{"formula": "α-quartz SiO2", "sg": "P3221", "case": "Al on Si's site next to N on O's site, charge +1, spin 1/2, about C1 symmetry, nucleus: O with 2 Si at 1.59 to 1.63 Å, 2.73 Å from the atom with the most spin", "xc": "HSE06 hybrid DFT", "¹⁷O hyperfine coupling (Axx + Ayy + Azz)/3 [MHz]": -5.36, "¹⁷O axial hyperfine parameter b with A∥ = a + 2b [MHz]": -3.86, "¹⁷O NQCC [MHz]": -5.36, "η_EFG": 0.14, "integrated spin magnetization in the atom's Voronoi volume [electrons]": 0.020, "local s-channel spin population (PAW-sphere projection) [electrons]": 0.001}
{"formula": "CH3CHNCH3 adsorbed on Al/Ni-terminated NiAl(110)", "xc": "detailed balance with unit sticking on rev-vdW-DF2", "remark": "this method missed its lab check on binding energies", "base-10 logarithm of the desorption rate constant in s⁻¹ at 200 °C": 6.7, "base-10 logarithm of the desorption rate constant in s⁻¹ at 300 °C": 8.2, "base-10 logarithm of the desorption rate constant in s⁻¹ at 400 °C": 9.3}
{"formula": "the gas-phase dissociative ionization e⁻ + TaCl5(SMe2) → TaCl4(SMe2)⁺ + Cl + 2 e⁻", "xc": "r2SCAN-D4//ωB97X-D3(BJ)", "remark": "not checked against measurements", "thermochemical threshold Eth(0 K) [eV]": 10.22}
{"formula": "amorphous In-Ga-Zn oxide (In:Ga:Zn = 5:1:6)", "case": "O atom (bonded to 4 In; 2.48 Å from the defect) at an O vacancy (charge +2; the missing O was bonded to 4 In; nearest metals In at 1.8 Å, In at 2.2 Å, In at 2.2 Å, In at 2.8 Å and In at 3.6 Å)", "xc": "r2SCAN meta-GGA", "remark": "not checked against measurements; a learned potential made the glass; includes a lasting rearrangement of the glass; without the cell's charged background, about 0.2 eV higher per unit of positive charge; with the core hole its sign may differ", "O 1s binding energy shift in the initial-state approximation, relative to the O mean in the pristine film [eV]": 0.34, "O 1s binding energy shift in the initial-state approximation, relative to the same atom without the defect [eV]": 0.26}
{"formula": "non-crystalline In-Y oxide with In and Y in a 5:1 molar ratio", "xc": "HISS", "remark": "a learned potential made the glass; not checked against measurements; larger cells give narrower gaps", "theoretical Eg including tail states [eV]": 3.32}
{"formula": "5L WS2 (AbA CaC AcA CbC BcB)", "case": "stacking notation starts at the bottom, capitals mark anions", "xc": "HSE06 on r2SCAN+rVV10 geometries", "remark": "not checked against measurements", "mean electrostatic potential at the atomic positions in layer 2 referenced to that in layer 1 (bottom layer counted first) [mV]": 54.5, "mean electrostatic potential at the atomic positions in layer 3 referenced to that in layer 2 (bottom layer counted first) [mV]": 0.2, "mean electrostatic potential at the atomic positions in layer 4 referenced to that in layer 3 (bottom layer counted first) [mV]": -49.7, "mean electrostatic potential at the atomic positions in layer 5 referenced to that in layer 4 (bottom layer counted first) [mV]": -6.8}
{"formula": "beryllium-doped wurtzite ZnO (8.33% of cation sites)", "case": "zero stress, one Zn44Be4O48 SQS supercell, coherent switching path through the planar layered-hexagonal structure", "xc": "DFT-LDA", "remark": "the same calculation in r2SCAN+rVV10 missed its lab check; real films switch at far lower fields", "ideal coercive field from the steepest point of the switching energy profile, forward [MV/cm]": 23.6, "intrinsic Ec from the steepest slope of the path (backward) [MV/cm]": 23.6}
{"formula": "loss of one H atom from adsorbed CH3N(C)CH2CNCH3 to the Co(0001) surface, leaving CH3N(C)CH2CNCH2* and H*", "xc": "harmonic transition-state theory on rev-vdW-DF2", "remark": "this method missed its lab check on barriers", "log10 of the forward rate constant in s⁻¹ at 200 °C": 3.0, "log10 of the forward rate constant in s⁻¹ at 300 °C": 4.7, "log10 of the forward rate constant in s⁻¹ at 400 °C": 5.8, "log10 of the reverse rate constant in s⁻¹ at 300 °C, per site at unit coverages": 7.9}